According to r2SCAN+rVV10 with HSE06 band edges, Mn_{Ge} in triclinic GeSe3Tl2 (space group P-1) has a spectral width of the emission at T = 300 K (e⁻ capture, initial q = -1) of 0.37 eV.